When PH3 adsorbed on Si-terminated MnP-type RhSi(011) (axes b < a < c) is calculated with rev-vdW-DF2 (remark: this method missed its lab check), the adsorption energy E$_{ads}$ (negative = bound) is -1.12 eV. We ran r2SCAN+rVV10//rev-vdW-DF2 on H$_2$/NiSi(010) (Ni/Si-terminated, axis convention b < a < c) (remark: the same calculation in rev-vdW-DF2 missed its lab check) and found that its adsorption energy E$_{ads}$ (negative = bound) is -0.20 eV. When SiMe2Cl2 adsorbed on fluorinated α-Al2O3(0001), with 15.3 bridging F per nm² (coverage 0.73 per nm², intact) is calculated with r2SCAN+rVV10 (remark: not checked against measurements), the adsorption energy (negative if bound) is -0.33 eV. When WF$_6$ adsorbed on the (0001) face of β-Si$_3$N$_4$ carrying 6.0 × 10¹⁴ cm⁻² NH$_2$ and 6.0 × 10¹⁴ cm⁻² NH (molecular adsorption, coverage 0.67 nm⁻²) is calculated with rev-vdW-DF2//r2SCAN+rVV10 (remark: not checked against measurements), the adsorption energy (negative if bound) is -0.77 eV. When adsorbed SiCl$_3$N(CH$_3$)$_2$ on Si–Ti-terminated C54-TiSi$_2$(131) (lattice constants ordered a < b < c) is calculated with rev-vdW-DF2 (remark: this method missed its lab check), the adsorption energy E$_{ads}$ (negative = bound) is -1.19 eV and the E$_f$ vs. CH$_4$(g), NH$_3$(g), SiH$_4$(g), HCl(g) and H$_2$(g) is -2.28 eV. We ran HSE06-D3//r2SCAN+rVV10 on Cl2 adsorbed on Si(111), with one H on each top Si atom (coverage 0.87 per nm², intact) (remark: not checked against measurements; at best metastable, as a reacted form is lower in r2SCAN+rVV10) and found that its adsorption energy (negative if bound) is -0.24 eV. When (3-aminopropyl)triethoxysilane adsorbed on Si0.5Ge0.5(100)-(2×1), with one H on each dimer atom (coverage 0.41 per nm², intact) is calculated with HSE06-D3//r2SCAN+rVV10 (remark: not checked against measurements; one random arrangement of the alloy), the adsorption energy (negative if bound) is -0.76 eV. We ran ωB97M-V//r2SCAN+rVV10 on PH$_3$ precursor or reactant on a fluorinated hexagonal wurtzite ZnO(10$\bar{1}$0) surface with 11.9 fluorine atoms per nm² (molecular adsorption, coverage 0.75 nm⁻²) (remark: not checked against measurements; the surface is metastable, as it has a lower form; a bond of the surface opens) and found that its adsorption energy (negative if bound) is -0.77 eV. When Sr(C5Me5)2 adsorbed on α-cristobalite SiO2(101) with 4.9 single silanols per nm² (molecular adsorption, coverage 0.61 nm⁻²) is calculated with r2SCAN+rVV10 (remark: this method missed its lab check; at best metastable, as a reacted form is lower in r2SCAN+rVV10), the adsorption energy (negative if bound) is -1.40 eV. We ran rev-vdW-DF2 on HCl/Co(0001), clean surface (molecular adsorption, coverage 1.19 nm⁻²) (remark: the same calculation in r2SCAN+rVV10 missed its lab check; at best metastable, as a reacted form is lower in r2SCAN+rVV10) and found that its adsorption energy (negative if bound) is -0.22 eV. We ran RPBE-D3//r2SCAN+rVV10 on SiMe3Cl adsorbed on 4H-SiC(0001), with one OH on each top Si atom (molecular adsorption, coverage 1.02 nm⁻²) (remark: not checked against measurements; an idealized termination) and found that its adsorption energy (negative if bound) is -0.39 eV. When Ta(NtBu)(NEt2)3 adsorbed on bare bixbyite Y2O3(111) (molecular adsorption, coverage 0.52 nm⁻²) is calculated with rev-vdW-DF2//r2SCAN+rVV10 (remark: not checked against measurements), the adsorption energy (negative if bound) is -2.33 eV.